Calculated properties

Within r2SCAN, Al2 Rh1 (Fm3̄m) (on the lattice of PtAl2) is found to have a mean distance to the nearest neighbour of 2.555 Å and a mean distance from the Rh site to its 8 nearest neighbours of 2.555 Å.

Within PBEsol, La1 O6 Sc2 Y1 (P3̄m1) (+1.8% shear strain between [11-20] and [0001]) is found to have a mean distance to the nearest neighbour of 2.101 Å, a shortest distance from O to its first shell of neighbours of 2.012 Å and a longest distance from O to its first shell of neighbours of 2.104 Å.

Co1 Mn1 Pd2 (Pmmm) (+1% uniaxial strain along [001], other dimensions held) was studied in PBE, where its mean distance to the nearest neighbour equals 2.693 Å, its shortest distance from Mn to its first shell of neighbours equals 2.719 Å and its longest distance from Mn to its first shell of neighbours equals 2.768 Å.

Within PBEsol, Bi2RuFeO6 (R3) (+2% biaxial strain in the (0001) plane, other dimensions held) is found to have a mean distance to the nearest neighbour of 2.089 Å, a shortest distance from Ru to its first shell of neighbours of 2.043 Å and a longest distance from Ru to its first shell of neighbours of 2.044 Å.

MgZn2-type ScOs₂ (+1.5% uniaxial strain along [1-100], other dimensions held) was studied in r2SCAN, where its mean distance to the nearest neighbour equals 2.696 Å, its shortest distance from Os to its first shell of neighbours equals 2.486 Å and its longest distance from Os to its first shell of neighbours equals 3.092 Å.

Within PBEsol, ordered GaTe₀.₅S₀.₅ (R3̄m) (on the lattice of Hg2TeS) is found to have a mean distance to the nearest neighbour of 2.830 Å and a mean distance from the Ga site to its 6 nearest neighbours of 2.879 Å.

Within PBEsol, Gd2 P1 Se1 (R3̄m) (+1.5% biaxial strain in the (0001) plane, other dimensions held) is found to have a mean distance to the nearest neighbour of 2.852 Å, a shortest distance from Se to its first shell of neighbours of 2.950 Å and a longest distance from Se to its first shell of neighbours of 2.950 Å.

BaSnF4 (R-3m) (on the lattice of SrSnF4) was studied in PBEsol, where its mean distance to the nearest neighbour equals 2.444 Å and its mean distance from the Ba site to its 8 nearest neighbours equals 2.553 Å.

A nanosheet of Hf1 Se2 Te1 was studied in PBE, where its mean distance to the nearest neighbour equals 2.685 Å, its height between the outermost atoms equals 6.871 Å, its lattice constant a equals 3.849 Å, its lattice constant b equals 5.441 Å and its mean distance from the Se site to its 4 nearest neighbours equals 2.788 Å.

A nanosheet of Cd1 Mo1 O6 Te1 (-1.5% uniaxial strain in its plane, at right angles to a shortest lattice vector) was studied in r2SCAN, where its mean distance to the nearest neighbour equals 1.863 Å, its height between the outermost atoms equals 7.852 Å, its shortest distance from O to its first shell of neighbours equals 1.709 Å, its longest distance from O to its first shell of neighbours equals 1.888 Å and its transverse strain in the plane equals 1.243 %.

Within PBE, Ge11 Si1 (P3m1) (+1.5% uniaxial strain along [11-20], other dimensions held) is found to have a mean distance to the nearest neighbour of 2.481 Å, a shortest distance from Si to its first shell of neighbours of 2.447 Å and a longest distance from Si to its first shell of neighbours of 2.480 Å.

As2 Fe1 Ga1 O6 (R3) (on the lattice of Sb2FeGaO6) was studied in PBEsol, where its mean distance to the nearest neighbour equals 1.856 Å and its mean distance from the As site to its 3 nearest neighbours equals 1.843 Å.

A sheet of HfTeO2 was studied in PBE, where its mean distance to the nearest neighbour equals 2.140 Å, its height between the outermost atoms equals 6.048 Å, its lattice constant a equals 3.362 Å, its lattice constant b equals 4.306 Å and its mean distance from the O site to its 4 nearest neighbours equals 2.249 Å.

Co3 Ni1 Ru3 (R3m) (+3% uniaxial strain along [0001], other dimensions held) was studied in PBEsol, where its mean distance to the nearest neighbour equals 2.532 Å, its shortest distance from Co to its first shell of neighbours equals 2.471 Å and its longest distance from Co to its first shell of neighbours equals 2.633 Å.

B4 N3 P1 (R3̄m) (+1.5% shear strain between [1-100] and [11-20]) was studied in r2SCAN+D3(BJ), where its mean distance to the nearest neighbour equals 1.505 Å, its shortest distance from B to its first shell of neighbours equals 1.449 Å and its longest distance from B to its first shell of neighbours equals 1.492 Å.

OsSe2 (Pa-3) (-3.6% biaxial strain in the (001) plane, other dimensions held) was studied in PBEsol, where its mean distance to the nearest neighbour equals 2.399 Å, its shortest distance from Os to its first shell of neighbours equals 2.399 Å and its longest distance from Os to its first shell of neighbours equals 2.431 Å.

Within PBEsol, nickel oxide (P4₂/mmc) (+2% uniaxial strain along [100], other dimensions held) is found to have a mean distance to the nearest neighbour of 1.871 Å, a shortest distance from Ni to its first shell of neighbours of 1.868 Å and a longest distance from Ni to its first shell of neighbours of 1.880 Å.

Within rev-vdW-DF2, ordered SnS₀.₂₅Te₁.₇₅ (P3m1) (on the lattice of Mo4STe7) is found to have a mean distance to the nearest neighbour of 2.976 Å and a mean distance from the Sn site to its 6 nearest neighbours of 3.003 Å.

P1 S2 Sb1 Ta2 (Cm) (+0.75% shear strain between [010] and [100]) was studied in PBE, where its mean distance to the nearest neighbour equals 2.516 Å, its shortest distance from Sb to its first shell of neighbours equals 2.593 Å and its longest distance from Sb to its first shell of neighbours equals 3.320 Å.

ordered Cd₀.₇₅Zn₀.₂₅S (Pm) (+1% biaxial strain in the (001) plane, other dimensions held) was studied in PBEsol, where its mean distance to the nearest neighbour equals 2.449 Å, its shortest distance from Cd to its first shell of neighbours equals 2.508 Å and its longest distance from Cd to its first shell of neighbours equals 2.564 Å.

A sheet of AsSbSe2Te was studied in PBEsol, where its mean distance to the nearest neighbour equals 2.721 Å, its height between the outermost atoms equals 6.960 Å, its lattice constant a equals 3.953 Å, its lattice constant b equals 6.882 Å and its mean distance from the As site to its 6 nearest neighbours equals 2.809 Å.

Within PBE, a nanosheet of ordered W₀.₅Mo₀.₅S₂ is found to have a mean distance to the nearest neighbour of 2.414 Å, a height between the outermost atoms of 3.133 Å, a lattice constant a of 3.187 Å, a lattice constant b of 5.521 Å and a mean distance from the S site to its 3 nearest neighbours of 2.416 Å.

Within PBE, Ru1 V1 (Pm3̄m) (on the lattice of VFe) is found to have a mean distance to the nearest neighbour of 2.493 Å and a mean distance from the Ru site to its 8 nearest neighbours of 2.493 Å.

Within PBE, Ge1 Si13 (R3m) (-3% uniaxial strain along [1-100], other dimensions held) is found to have a mean distance to the nearest neighbour of 2.335 Å, a shortest distance from Ge to its first shell of neighbours of 2.353 Å and a longest distance from Ge to its first shell of neighbours of 2.407 Å.